First-principles data

Ca1 Ge1 O3 in C2/c was studied in DFT-r2SCAN, where its magnetic moment equals 0.00 μ_B/atom.